transition-state theory on rev-vdW-DF2//r2SCAN+rVV10 gives the reaction MoCl5 → MoCl5* (between the inhibitors) at a full inhibitor layer of 1-octanethiol (bound by OctSH → C8H17S* + ½ H2; 6.1 per nm²), less one molecule per cell, on W(110) (clean surface) (lateral cell area 1.48 nm², under 10 Pa of gas) (remark: not checked against measurements; from a constrained structure, not a true saddle; the inhibitors move aside, over an unknown barrier; the top may be a constrained point on the way into the layer; with estimated vibrations) a log10 of the rate constant of the reverse reaction in s⁻¹ at 400 °C of -12.5 and a base-10 logarithm of the reactive sticking coefficient, 400 °C of -4.8. HSE06-D3(BJ)//r2SCAN+rVV10 predicts that the reaction O-H* + HfCpCl3 → O-HfCl3* + CpH (HfCpCl3 = trichloro(cyclopentadienyl)hafnium) at a full inhibitor layer of butanethiol (bound by BuSH + OH* → C4H9S* + H2O; 3.3 per nm²), less one molecule per cell, on amorphous HfO2 with 6.7 OH per nm² (1.19 nm² cell) (remark: not checked against measurements; one patch of a glass that a learned potential made) has an E_TS relative to the separated reactants of -0.02 eV, an activation barrier from the adsorbed state of 1.66 eV, a ΔE‡ shift of the TS level by the inhibitor (inhibited − uninhibited, best site on each) of 1.29 eV, a reaction energy before product desorption, relative to the separated reactants of -0.56 eV and a reaction energy from the separated reactants to the separated products of -0.86 eV. transition-state theory on rev-vdW-DF2//r2SCAN+rVV10 gives the reaction [C2H3O2]* + CoCp(CO)2 → [C2H3O2]Co(C5H5)(CO)* + CO (CoCp(CO)2 = dicarbonyl(cyclopentadienyl)cobalt) at a full inhibitor layer of acetic acid (bound by AcOH → C2H3O2* + ½ H2; 7.6 per nm²) on Ru(0001) (clean surface) (lateral cell area 1.57 nm², under 10 Pa of gas) (remark: not checked against measurements; its electronic state is in doubt; with estimated vibrations) a base-10 logarithm of the per-site net rate in s⁻¹ at 150 °C, assuming no competing reactions of -26.3, a base-10 logarithm of the per-site net rate in s⁻¹ at 250 °C, assuming no competing reactions of -21.6 and a base-10 logarithm of the per-site net rate in s⁻¹ at 350 °C, assuming no competing reactions of -18.3. r2SCAN+rVV10 gives the reaction MoCl5 → MoCl4* + Cl* at a full inhibitor layer of imidazole (bound by imidazole → C3H3N2* + ½ H2; 3.9 per nm²) on clean TiN(100) surface (surface cell area 1.78 nm²) (remark: not checked against measurements; other bonds change too) a reaction energy before product desorption, relative to the separated reactants of -2.28 eV. transition-state theory on rev-vdW-DF2//r2SCAN+rVV10 gives the reaction Ru(PhEt)(Et-chd) → Ru(Et-chd)* + PhEt* (Ru(PhEt)(Et-chd) = (1-ethyl-1,4-cyclohexadiene)(ethylbenzene)ruthenium) on Cu(111) (clean surface) (lateral cell area 1.48 nm², under 10 Pa of gas) (remark: this method missed its lab check on sticking probabilities; a by-product's leaving isn't counted; the product can fall back, so it assumes a further step that takes 1 s; the saddle may be that of another motion) a base-10 logarithm of the per-site net rate in s⁻¹ at 150 °C, assuming no competing reactions of -0.9, a base-10 logarithm of the per-site net rate in s⁻¹ at 250 °C, assuming no competing reactions of -1.9, a base-10 logarithm of the per-site net rate in s⁻¹ at 350 °C, assuming no competing reactions of -3.5 and a base-10 logarithm of the per-site net rate in s⁻¹ at 450 °C, assuming no competing reactions of -4.7. transition-state theory on r2SCAN+rVV10 gives the reaction O-H* + Mn(iPr-amd)2 → O-Mn(iPr-amd)* + HiPr-amd (Mn(iPr-amd)2 = bis(N,N'-diisopropylacetamidinato)manganese) on methylated amorphous SiO2 with 2.8 Si-CH3/nm² and 1.4 OH/nm² (model of SiOCH) (lateral cell area 1.45 nm², under 10 Pa of gas) (remark: not checked against measurements; an upper limit; one patch of a glass that a learned potential made; the slab may have a lower form) an Arrhenius activation energy for desorption of the gaseous product at 250 °C of 1.53 eV, a log10 of the pre-exponential factor for product desorption in s⁻¹ at 250 °C of 19.8 and a log10 k_des (k_des in s⁻¹) for the gaseous product at 250 °C of 5.1.